## BaEr2CuO5 (space group Pnma)
DFT-r2SCAN results
total magnetization excluding 4f moments: 0.00 μB per formula unit

## Rb2Pm2US6 (space group C2/m)
r²SCAN+rVV10 results
total magnetization excluding 4f moments: 0.00 μB per formula unit

## Ir1 Li1 O6 Pm2 (space group P2_1/c)
DFT-r2SCAN results
total magnetization excluding 4f moments: 0.00 μB per formula unit

## Co3 Er2 Ge5 (space group C2/c)
DFT-r2SCAN results
total magnetization excluding 4f moments: 1.28 μB per formula unit
magnetic polarization J with 4f moments omitted: 0.094 T
percent spin polarization at the Fermi level excluding 4f moments: -8